DFT results

W(CO)6 adsorbed on the bare (111) facet of Pd, molecular adsorption, coverage 0.95 nm⁻²; r2SCAN+rVV10 (remark: at best metastable, as a reacted form is lower in r2SCAN+rVV10); minimum W-Pd distance between adsorbate W and surface Pd 2.82 Å; minimum O-Pd distance between adsorbate O and surface Pd 2.29 Å; minimum C-Pd distance between adsorbate C and surface Pd 1.97 Å; largest change in W-C bond length on adsorption 0.265 Å; largest change in C-O bond length on adsorption 0.070 Å